DFT results

N2 O1 Zr2 in C2/m | hybrid DFT (HSE06) | calculated band gap: 2.90 eV
Ta$_2$Co$_2$AlSb (tantalum cobalt aluminum antimonide) in I$\bar{4}$2d, (110) facet, 10.2 Å thick | HSEsol+SOC (remark: doubtful: the gap is so narrow that the bands may be crossed or inverted) | calculated band gap: 0.13 eV
La$_3$CuO$_6$ (lanthanum copper oxide) in P2/m, (110) facet, 6.3 Å thick | hybrid DFT (HSE06) | calculated band gap: 2.56 eV
Ni-Au-Sn compound NiAuSn$_6$ in R$\bar{3}$, (10$\bar{1}$0) facet, 9.2 Å thick | DFT (r2SCAN) | calculated band gap: 0.00 eV